Computed values

Compound  Symmetry  Case  Theory  Remark  Result
polar orthorhombic (Pca21) Hf0.5Zr0.5O2 with Y on 6.25% of the cation sites and compensating vacancies on 1.56% of the O sites  -  (001) film, +3% biaxial strain, one Hf15Zr15Y2O63 SQS  HSE06 on r2SCAN+rVV10 geometries  not checked against measurements  calculated energy gap (counting any defect levels) 4.89 eV
wz-ZnO:Na,Al with 16.7% Na and 16.7% Al as percentages of all cation sites  -  cell relaxed to zero stress, single Zn32Na8Al8O48 SQS, lowest-energy polarization inversion path found with no imposed uniformity, 48 f.u.  HSE06 on r2SCAN+rVV10 geometries  -  calculated energy gap (at the transition state) 2.26 eV
rutile TiO2 with 2 Gd for Ti and 1 O vacancy in 8 formula units  -  lowest arrangement found, stress-free, space group C2  DD-PBE0 on r2SCAN+rVV10 geometries  not checked against measurements; 4f levels left out  calculated energy gap 4.27 eV
wz-GaN:Ca,Sn with 12.5% Ca and 12.5% Sn as percentages of all cation sites  -  σ = 0, single SQS configuration, Ga36Ca6Sn6N48  DFT-r2SCAN  the same calculation in HSE06 missed its lab check  calculated energy gap (counting any defect levels) 0.83 eV
wz-AlN:Be,Hf with 8.33% Be and 8.33% Hf as percentages of all cation sites  -  σ = 0, single SQS configuration, Al40Be4Hf4N48  DFT-HSE06  this method missed its lab check  calculated energy gap (counting any defect levels) 4.06 eV
wurtzite GaN alloyed with In at 8.33% of the cation sites  -  zero pressure, single Ga44In4N48 SQS realization, uniform (no nucleation or domain walls) switching through the layered hexagonal structure  HSE06 on r2SCAN+rVV10 geometries  -  calculated energy gap (at the transition state) 2.52 eV
layered hexagonal GaN alloyed with Li and Nb (12.5% and 12.5% of the cation sublattice, respectively), flat layers imposed  -  σ = 0, single SQS configuration, Ga36Li6Nb6N48  r2SCAN+rVV10  the same calculation in HSE06 missed its lab check  calculated energy gap (counting any defect levels) 0.39 eV
monoclinic (P21/c) HfO2 with Sc on 6.25% of the cation sites, compensating vacancies on 1.56% of the O sites and uncompensated vacancies on 1.56% of the O sites  -  stress-free, one quasi-random Hf30Sc2O62 cell  DFT-HSE06  not checked against measurements  calculated energy gap (counting any defect levels) 2.67 eV
polar orthorhombic (Pca21) Hf0.5Zr0.5O2 with Al on 6.25% of the cation sites and compensating vacancies on 1.56% of the O sites  -  ε = -1% (biaxial), (111) film, Hf15Zr15Al2O63 SQS supercell, uniform P reversal, oxygen moving across the cation planes via a Pbcm structure  HSE06 on r2SCAN+rVV10 geometries  -  calculated energy gap (at the transition state) 4.89 eV
polar orthorhombic (Pca21) Hf0.5Zr0.5O2 with Ba on 3.12% of the cation sites and compensating vacancies on 1.56% of the O sites  -  (111) film, -3% biaxial strain, one Zr16Hf15BaO63 SQS  DFT-PBEsol  not checked against measurements  calculated energy gap (counting any defect levels) 3.77 eV
parallel bilayer of CdI2-type CaCl2 on InSe in AbbA CaB stacking  -  stacking listed bottom to top, anions in uppercase, layers strained to a common in-plane lattice constant  HSE06 on r2SCAN+rVV10 geometries  not checked against measurements  calculated energy gap 2.33 eV
wurtzite GaN alloyed with B at 16.7% of the cation sites  -  uniform switching path through layered-hexagonal, (0001) film, ε_biax = +2%, one quasirandom Ga40B8N48 cell  HSE06 on r2SCAN+rVV10 geometries  -  calculated energy gap (at the transition state) 2.73 eV
ZrI3  P63/mcm  -  RPBE//rev-vdW-DF2  has imaginary modes; on a k-mesh that can miss the band edges  calculated energy gap 0.19 eV
rutile-type TiO2  -  (100) film strained 25% of the way to the lattice of WO2, space group Pnnm  HSE06 on r2SCAN+rVV10 geometries  not checked against measurements  calculated energy gap 3.45 eV
wz-GaN:Be,Ti with 8.33% Be and 8.33% Ti as percentages of all cation sites  -  σ = 0, single SQS configuration, Ga40Be4Ti4N48  DFT (LDA)  the same calculation in HSE06 missed its lab check  calculated energy gap (counting any defect levels) 1.73 eV
wurtzite Al0.75Sc0.25N alloyed with B at 8.33% of the cation sites  -  (0001) film, +2% biaxial strain, one Al32Sc12B4N48 SQS  HSE06 on r2SCAN+rVV10 geometries  this method missed its lab check  calculated energy gap (counting any defect levels) 3.18 eV
TiO2:Sc (rutile, 2 Sc_Ti + 1 V_O in 16 f.u.)  -  minimum-energy configuration among those examined, symmetry P1, at zero applied stress  DD-PBE0 on r2SCAN+rVV10 geometries  not checked against measurements; the rutile cell can't hold a distortion that may lower it  calculated energy gap 3.42 eV
polar orthorhombic Hf0.5Zr0.5O2 with Ce substituting for 6.25% of the cations  -  +1% biaxial strain relative to the polar phase's (001) plane, lowest-energy orientation for this phase, one Hf15Zr15Ce2O64 SQS cell  HSE06 on r2SCAN+rVV10 geometries  not checked against measurements  calculated energy gap (counting any defect levels) 3.96 eV
polar orthorhombic (Pca21) Hf0.5Zr0.5O2 with Sr on 3.12% of the cation sites and compensating vacancies on 1.56% of the O sites  -  (111) film, 0% biaxial strain, one Zr16Hf15SrO63 SQS  DFT-PBEsol  not checked against measurements  calculated energy gap (counting any defect levels) 3.59 eV
bilayer of α-In2Se3-type Ga2S3 (fourfold side up) on α-In2Se3-type Ga2S3 (fourfold side down) in AbBcA CaBbC stacking  -  stacking order: bottom → top, anions: uppercase  DFT (LDA)  not checked against measurements  calculated energy gap 1.48 eV
wurtzite ZnO alloyed with Mg at 16.7% of the cation sites  -  (0001) film, +3% biaxial strain, one Zn40Mg8O48 SQS  r2SCAN+rVV10  the same calculation in HSE06 missed its lab check  calculated energy gap (counting any defect levels) 1.64 eV
wurtzite GaN alloyed with Gd at 16.7% of the cation sites  -  (0001) film, +3% biaxial strain, one Ga40Gd8N48 SQS  DFT-r2SCAN  the same calculation in HSE06 missed its lab check; 4f levels left out  calculated energy gap (counting any defect levels) 1.84 eV
rutile TiO2  -  (100) film strained 25% of the way to the lattice of MoO2, space group Pnnm  DFT (LDA)  not checked against measurements  calculated energy gap 1.88 eV
wz-GaN:Sr,Ge with 12.5% Sr and 12.5% Ge as percentages of all cation sites  -  σ = 0, single SQS configuration, Ga36Sr6Ge6N48  DFT-HSE06  this method missed its lab check  calculated energy gap (counting any defect levels) 1.78 eV
two-layer PtSe2 slab with parallel orientation and AbC-AbC stacking order  -  stacking order: bottom → top, anions: uppercase  HSE06 on r2SCAN+rVV10 geometries  not checked against measurements  calculated energy gap 1.07 eV
7-ML MoSe2 with AbA/BcB/CaC/AbA/BcB/CaC/AbA interlayer registry  -  stacking order: bottom → top, anions: uppercase  HSE06 on r2SCAN+rVV10 geometries  not checked against measurements  calculated energy gap 1.38 eV
orthorhombic antipolar HfO2 (space group No. 61, Pbca) containing titanium on 37.5% of its cation sites  -  σ = 0, single SQS configuration, Hf20Ti12O64  HSE06 on r2SCAN+rVV10 geometries  not checked against measurements  calculated energy gap (counting any defect levels) 4.12 eV
cubic (B1) AlN with 4.17% cation-site Hf and 4.17% anion-site C substitution  -  σ = 0, single SQS configuration, Al46Hf2C2N46  DFT-r2SCAN  the same calculation in HSE06 missed its lab check  calculated energy gap (counting any defect levels) 3.60 eV
Bi:ZrO2 in the antipolar Pbca phase, 18.8 cation% Bi, with compensating V_O on 4.69% of O sites  -  σ = 0, single SQS configuration, Zr26Bi6O61  r2SCAN+rVV10  not checked against measurements  calculated energy gap (counting any defect levels) 2.63 eV
layered hexagonal AlN alloyed with Zn and Ti (8.33% and 8.33% of the cation sublattice, respectively), flat layers imposed  -  σ = 0, single SQS configuration, Al40Zn4Ti4N48  HSE06 on r2SCAN+rVV10 geometries  this method missed its lab check  calculated energy gap (counting any defect levels) 2.57 eV
hexagonal 4H polymorph of SrZrO3  -  P31c, stress-free  HSE06 on r2SCAN+rVV10 geometries  not checked against measurements; the 4H hexagonal cell's phonons weren't tested  calculated energy gap 5.23 eV
vacancy-compensated Ca-doped HfO2 (monoclinic, P21/c) with 3.12% Ca on cation sites and 1.56% vacancies on O sites  -  0% biaxial strain relative to the polar phase's (001) plane, lowest-energy orientation for this phase, one Hf31CaO63 SQS cell  HSE06 on r2SCAN+rVV10 geometries  not checked against measurements  calculated energy gap (counting any defect levels) 5.45 eV